formula	space group	system	method	remark	result
α-Zr(HPO4)2·H2O	-	V_O, 4e site at (0.26, 0.73, 0.77), most favorable growth conditions for the defect	r2SCAN+rVV10 with HSE06 band edges	further charges may be stable; The perfect crystal gains by a distortion that a defect or a carrier set off in another calculation, so it is probably unstable at 0 K, and these numbers are for the undistorted form	formation energy in the 0 charge state with the Fermi level at the valence band maximum 1.67 eV
intermetallic Y2Au2In (110) surface	No. 127	top layer half a layer of In, then Y	DFT-r2SCAN	-	outward shift δz of outer In atoms with respect to mid-slab -0.19 Å
SrAgBi	P63/mmc	(10-12) surface, ending in AgBi over 2 Sr	r2SCAN+rVV10	-	γ_surf 0.72 J m⁻²
InGeSe	No. 166	Sb_Se, in the growth limit that most favours this defect	r2SCAN+rVV10 with HSE06 band edges	-	formation energy in the 0 charge state with the Fermi level at the valence band maximum 1.16 eV; formation energy in the -1 charge state with the Fermi level at the valence band maximum 1.19 eV
beta-Ga2Se3	-	V_Se, Wyck. 4a, frac. coords. 0.13 0.41 0.36	r2SCAN with HSE06 band edges	-	zero-phonon line for hole capture in charge state -1 1.79 eV; structural relaxation energy after a defect of charge -1 captures a hole 0.48 eV; average phonon energy ⟨ħω⟩ for hole trapping at a defect of charge -1 17 meV; lower limit of the Huang-Rhys parameter for hole capture at q = -1 28.1; classical barrier ΔEb for non-radiative hole capture in the -1 charge state 0.91 eV; PL peak position for radiative hole capture by the -1 charge state 1.32 eV
BaLaAgTe2S (100) surface	No. 63	top layer BaLaAgTe2S, then BaLaAgTe2S, from the bulk band edges	DFT-HSE06	-	CBM depth below vacuum 3.19 eV
intermetallic Ca4RhAg (11-1) surface	No. 15	top layer Ca, then Ca	DFT-r2SCAN	-	outward shift δz of outer Ca atoms with respect to mid-slab -0.12 Å
CoGeTe	No. 61	V_Ge, in the growth limit that most favours this defect	r2SCAN with HSE06 band edges	further charges may be stable	E_form (EF at midgap) 1.99 eV
Mg2Pt3O8 (magnesium platinum oxide)	No. 12	Pt_Mg	r2SCAN with HSE06 band edges	-	charge-state transition level (1+/2+) referenced to the VBM 0.19 eV; charge-state transition level (1+/2+) under the CBM 2.85 eV; charge-state transition level (0/1+) referenced to the VBM 1.30 eV; charge-state transition level (0/1+) under the CBM 1.74 eV; charge-state transition level (2-/0) referenced to the VBM 2.37 eV; charge-state transition level (2-/0) under the CBM 0.67 eV
Nb3Te (niobium telluride)	No. 223	(111) surface, top layer half a layer of Nb, then Te	DFT-r2SCAN	-	γ_surf 1.85 J m⁻²
Lu2Ru1.75Ti0.25O7	No. 227	random alloy	DFT-r2SCAN	-	average Ru–O nearest-neighbor distance 1.99 Å; average Ti–O nearest-neighbor distance 1.96 Å
Si	-	Pb_Si, in the growth limit that most favours this defect	r2SCAN with HSE06 band edges	-	E_form (EF at midgap) 1.37 eV